With DFT-r2SCAN, we obtain for the (001) surface of In6Ir4Sr in No. 121 (thickness t = 15.0 Å) a work function φ of 4.2 eV.

With r2SCAN+SOC, we obtain for the (110) surface of Ga2LaY in No. 123 (thickness t = 20.5 Å) a work function φ of 3.2 eV.

With optB88-vdW, we obtain for the (001) surface of Ge3Y2 in No. 71 (thickness t = 8.3 Å) a work function φ of 1.7 eV.

With DFT-HSE06, we obtain for the (110) surface of Al5Ni2RhRu2 in No. 99 (thickness t = 8.4 Å) a work function φ of 4.8 eV.